Simulation summary

Within r2SCAN ΔSCF on r2SCAN+rVV10 geometries, a surface Zn atom (bonded to 3 O, and to O of the adsorbate; 1.4 Å below the adsorbate-free surface's top heavy atom) beside the adsorbed product of the step OH* + EtOH → OEt* + H2O on hydroxylated (0001) slab of wurtzite ZnO (bridging OH: 5.6 nm⁻²) (θ = 0.92 nm⁻²) (remark: the slab has an unscreened polarization field; the slab's own field lowers the top's lines by roughly 0.2 eV against the substrate's; its calibration, in a metal, may not carry over; the product may have lower forms) is found to have a BE(Zn 2p3/2) relative to E_vac of the surface prior to adsorption (single-line experimental calibration) of 1024.34 eV.